BiCuPd14 in Amm2 by r2SCAN → mean density of states in a window of roughly ±0.4 eV centred on EF 1.291 states/eV per atom
Ca4Pt2Pd in R-3m, (10-11) surface, 8.3 Å film by SevenNet-0 (machine-learned potential) → E_surf 0.63 J/m²
RhNaFr2F6 in Fm-3m, sodium-site cadmium, 1 in 4 by r2SCAN+rVV10 → M_tot per cell 1 μ_B, max. atomic spin moment ms 0.245 μ_B
TiNaKF6 in P312, neutral xenon interstitial, 27-atom cell by HSE03 → theoretical largest eigenvalue gap in the neighborhood of the Fermi level 5.438 eV, theoretical electronic gap between occupied and empty levels 5.438 eV